Calculated properties

DFT (r2SCAN) gives CrPd<sub>5</sub>P (P4/mmm, No. 123) a length of lattice vector a of 3.896 Å and a unit-cell edge length c of 6.862 Å.
DFT (PBEsol) gives the AuCu<sub>2</sub>(110) surface (I4/mmm, No. 139) (10.8 Å thick layer) a density of states within about 0.2 eV of the Fermi energy of 0.342 states/eV per atom.
vdW-DF3-opt2 gives the MgTi<sub>2</sub>C(11-20) surface (P6<sub>3</sub>/mmc, No. 194) (7.7 Å thick layer) a density of states within about 0.2 eV of the Fermi energy of 0.971 states/eV per atom.
GAM predicts that N substituting for O (site 1 of 3) in YCrO4F (C2/m) (1 in 16) (remark: doubtful: it includes the strain energy of another functional's geometry) has an energy of substitution of 4.4 eV.
DFT (r2SCAN) gives the (110) surface of Cs2AgIrCl6 (Fm-3m) (10.7 Å film) a surface formation energy of 0.3 J m-2.
r²SCAN+D3(BJ)-ATM gives a neutral selenium vacancy (site 6 of 7) in Cd<sub>4</sub>Zn<sub>4</sub>Se<sub>7</sub>Te (P3m1, No. 156) (pure-element reservoirs, 48-atom supercell) (remark: doubtful: it includes the strain energy of another functional's geometry) a defect formation energy of 3.8 eV.
hybrid DFT (HSE06) gives the CsKSiH<sub>6</sub>(110) surface (F-43m, No. 216) (5.7 Å thick layer) a calculated E<sub>g</sub>^dir of 3.247 eV.
PBEsol+D4 predicts that the UPS(100) surface (P4/nmm, No. 129) (5.6 Å thick layer) (remark: doubtful: it includes the strain energy of another functional's geometry) has a surface formation energy of 1.8 J m-2.